Formula, Space group, Functional, Remark, E_f [eV per atom], experiment
Zn₂PAt, "I-42d, No. 122", mBEEF, doubtful: it includes the strain energy of another functional's geometry, -0.44, -
RuCuAl₂, "Fm-3m, No. 225", PBEsol, -, -0.43, -
K2PdSe2, Cmc21, MACE-MPA-0 (machine-learned potential), -, -0.90, -
stishovite (silicon dioxide), "P4₂/mnm, No. 136", r2SCAN+D3(BJ), -, -2.94, "formation enthalpy = -874.4 kJ/mol (stishovite, 298 K)"
CsRb₃Sr₄Sb₄, "I4mm, No. 107", PBEsol, -, -0.78, -
Au₂Al, "Pnma, No. 62", MS-B86bl, doubtful: it includes the strain energy of another functional's geometry, -0.43, Au2Al (γ): formation enthalpy = -104.7 kJ/mol
MgLa₂Co₂, "Immm, No. 71", HSE06, doubtful: it includes the strain energy of another functional's geometry, 0.25, -
TaTi₂O₆, "P-31m, No. 162", r²SCAN, -, -3.18, -